DFT results

Crystal & Case & Method & Remark & Result \\
\hline
clean Si0.5Ge0.5(001)-2×1, strained to the lattice of Si (−2.0%) & reaction SiH2Cl2(g) → SiHCl2* + H* (dissociative adsorption; SiHCl2 goes to the Si atom and H to the Ge atom) at the two atoms of one dimer (bare Si and bare Ge), 2.36 nm² cell & r2SCAN+rVV10 & one random arrangement of the alloy & R(Si-Si) in the transition-state geometry, new bond 2.71 Å; TS distance between the H and Ge atoms that become bonded 1.76 Å; TS bond length of the Si–H bond that is cleaved 1.62 Å; lower bound on the TS imaginary frequency 85 cm-1 \\
H/Si(110) surface, H-covered everywhere but the reaction site & reaction Si2H6(g) → SiH3* + SiH3* (dissociative adsorption) at two top atoms that surface each other across a trough (bare Si and bare Si), 1.25 nm² supercell & r2SCAN+rVV10 & - & Si-Si distance at the transition state (a bond that the reaction forms, shorter of two) 2.75 Å; Si-Si distance at the transition state (a bond that the reaction forms, longer of two) 2.96 Å; TS bond length of the Si–Si bond that is cleaved 2.44 Å; lower bound on the TS imaginary frequency 271 cm-1 \\